formula; space group; case; theory; average DOS within approximately ±0.2 eV of the Fermi level [states/eV per atom]; strain energy per atom [meV per atom]; ⟨σ∥⟩ (tension positive) [GPa]
MoTi2Ge6; C222, no. 21; -1% (001) biaxial strain; HSE06; 0.247; 3.278; -3.568